HSE06 on r²SCAN geometries predicts that a Zn atom (neighbours O at 1.89, 1.97 and 2.02 Å; H at 1.65 Å; nearest metal Ga at 3.16 Å; 1.65 Å from the defect) at interstitial H (charge -1; as H on metal; nearest metals Zn at 1.7 Å, In at 1.9 Å, Ga at 3.1 Å, Ga at 3.4 Å and Zn at 3.4 Å) in amorphous InGaZnO4 with a low mass density of 5.53 g cm⁻³ (remark: such values missed their lab check; a learned potential made the glass; usually not the lowest form at this charge) has a QCC C_Q for Zn-67 of 15.0 MHz and an EFG asymmetry parameter η of 0.73.